| Compound | Symmetry | Case | Functional | Remark | Result |
|---|---|---|---|---|---|
| an adlayer of NH3 on Si-terminated MnP-type RhSi(011) (axes b < a < c) | - | 1.58 nm² cell | rev-vdW-DF2 | at best metastable in rev-vdW-DF2 | WF at 5.1 per nm² 1.91 eV; average net Bader charge on each adsorbate at 5.1 nm^-2 -0.12 e |
| gas-phase dissociative electron attachment e⁻ + Mo(iPr)Cl5 → Mo(iPr)Cl4⁻ + Cl | - | - | ωB97M-V//ωB97X-D3(BJ) | not checked against measurements; far from the other functionals | thermochemical onset at 0 K -2.40 eV |
| (100) surface of β-ZrF4 with one ZrF4 unit added | - | reaction Zr* + F* + HNMe2(g) → Zr(NMe2)* + HF(g) at the added Zr atom (originally bonded to 6 F), cell area 1.54 nm² | ωB97M-V//r²SCAN+rVV10 | not checked against measurements | reaction energy of the ligand's uptake 0.78 eV |
| gas-phase reaction P(NMe2) → P + NMe2 | - | - | ωB97M-V//PBE0-D3(BJ) | not checked against measurements | bond dissociation energy at 298 K (as an enthalpy) 295.2 kJ mol⁻¹; Gibbs energy change on reaction at 298 K and 1 bar 252 kJ mol⁻¹; Gibbs energy change on reaction at 500 K and 1 bar 224 kJ mol⁻¹; Gibbs energy change on reaction at 700 K and 1 bar 195 kJ mol⁻¹ |
| In-Ga-Zn oxide (amorphous, 3:1:2 metal atomic ratio) | - | O atom (bonded to 2 In and 2 Zn; 2.78 Å from the defect) at an O vacancy holding one H (charge -1; as H on metal; the missing O was bonded to 2 In and 2 Zn; nearest metals In at 1.3 Å, In at 1.7 Å, In at 2.8 Å, Zn at 3.8 Å and Ga at 3.8 Å) | HSE06 on r²SCAN geometries | such values missed their lab check; a learned potential made the glass; metals trap two of the electrons, and in HSE06 such forms are almost never as stable as charge +1 | ¹⁷O quadrupole coupling constant (C_Q) 0.79 MHz |
| bare, unpassivated (0001) surface of the α polymorph of Al2O3 | - | O atom (bonded to H and C) of intact adsorbed HCOOH, at a coverage of 0.73/nm² | PBEsol ΔSCF on r²SCAN+rVV10 geometries | not checked against measurements; at best metastable, as a reacted form is lower; less sure, as electrons probably drifted into a level that the hole pulls down | XPS chemical shift of O 1s vs. O bonded to H and C in the free HCOOH molecule 0.46 eV |
| cleavage of the SiH2-Si backbond by F⁻ in water on an edge of the H-capped Si10 cage model of Si(100) | - | 1 M etchant, +3 explicit H2O, direct reaction, no adduct formed | r²SCAN-D4/SMD//B3LYP-D4 | this method missed its lab check | G_rel of the reactant complex (RC) at 25 °C, with the infinitely separated reactants set to zero 32.0 kJ mol⁻¹; TS1 Gibbs energy minus the sum of the isolated reactant Gibbs energies (Si-F formation, Si-Si scission, T = 25 °C) 92.4 kJ mol⁻¹; G(intermediate) − G(separated reactants) at 25 °C (bond broken, new group on the center) 77.2 kJ mol⁻¹; Gibbs energy change from the separated reactants to transition state 2 (formation of the Si–O bond accompanied by hydrogen transfer) at 25 °C 88.5 kJ mol⁻¹; Gibbs free energy of the product complex relative to the separated reactants at 25 °C -8.6 kJ mol⁻¹ |
| wurtzite AlN | No. 186 | (V_Al–Y_Al) defect complex, μ_tot(q = -2) = 1 μB, μ_tot(q = -3) = 0 μB, q = -3 in a metastable atomic configuration | HISS | this method missed its lab check | (2−/3−) level relative to the valence band maximum 3.38 eV; (2−/3−) level's depth below the conduction band minimum 3.24 eV |
| aqueous cleavage of the Si-O bond of SiF3-OAs(OH)2 (a cluster model of arsenic-doped oxide) by HF with H3O⁺ | - | reactants plus 3 explicit H2O, preformed etchant complex conc. 1 M, associative mechanism | PBE0-D3(BJ)/SMD//B3LYP-D4 | this method missed its lab check; the change with temperature is unreliable | log10 of the per-bond transition state theory rate in s⁻¹ at 80 °C with 1 M preformed etchant complex 6.2 |
| HfZrO4 | No. 7 | point defect V_Zr, total magnetic moment 1 μB for q = -1 and 0 μB for q = -2 | HISS | such values missed their lab check | vertical emission energy for radiative electron capture at charge state -1 2.41 eV; vertical optical transition energy for electron ionization at q = -2 5.77 eV |
| Pca21-phase ZrO2 doped with 3.12% Al and 3.12% Gd (cation-site basis) and containing 1.56% compensating O vacancies (O-site basis) | - | zero stress, single Zr30AlGdO63 SQS, homogeneous polarization switching via Pbcm, O ions crossing the cation planes | PBEsol | not checked against measurements | ferroelectric switching energy barrier 118.6 meV per formula unit; ΔE between final and initial polarization states, E_final − E_initial, with dopants kept on their original sites -0.3 meV per formula unit; half the switched polarization along c 69.6 μC/cm² |
| CCHCH2CHCCH2CH2CHO adsorbed on the Ir (111) facet | - | - | rev-vdW-DF2 | - | minimum adsorbate–surface C–Ir distance 2.00 Å; minimum adsorbate–surface O–Ir distance 2.13 Å; longest intra-adsorbate C-C bond length 1.53 Å; C-O bond length of the adsorbed species 1.42 Å |